Simulation summary

## H-covered Al(110) at a coverage of 17.8 H atoms/nm², starting from the clean surface, simulation cell with a 0.90 nm² cross-section parallel to the surface
r²SCAN+rVV10 results
remark: a rebuilt layer, which a real surface needn't reach
Bader charge state (average net charge) of newly added H attached to 2 Al: -0.83 e
average H–Al distance for added H with 2 bonded Al neighbours: 1.770 angstrom